r²SCAN predicts that La32CTe23 (I-4, no. 82) has a magnetization M of 0.00 Bohr magnetons per atom.